Simulation summary

(100)-oriented ordered Sn0.25Ge0.75 surface in P2/m, No. 10, 13.6 Å film, hydrogen-capped by HSE06 hybrid DFT (remark: doubtful: a label or description may not fit the structure that was computed) => calculated energy band gap 0.47 eV
Ni2Co3Ru5 in Amm2, No. 38 by DFT (PBEsol) => calculated energy band gap 0.00 eV
ZrW2 in P63/mmc, No. 194 by r2SCAN meta-GGA => calculated energy band gap 0.00 eV; vs lab value: ZrW2 (Fd-3m): band gap = 0 eV (a metal, no gap)
(100)-oriented Ni3Cu2Ga surface in Cmmm, No. 65, 11.0 Å film by HSE06 hybrid DFT => calculated energy band gap 0.00 eV
Co2Pt3Cu7 in Cmmm by r²SCAN+rVV10 => calculated energy band gap 0.00 eV
Mg4Ag2InGaS8 in Amm2, No. 38 by GW (G0W0 from r²SCAN) => calculated energy band gap 3.39 eV
V9Ir in C2/m, (100) surface, 12.0 Å film by HSEsol => calculated energy band gap 0.00 eV
(110)-oriented BeZnSe2 surface in Pmn21, No. 31, 10.2 Å film by HLE17 => calculated energy band gap 1.91 eV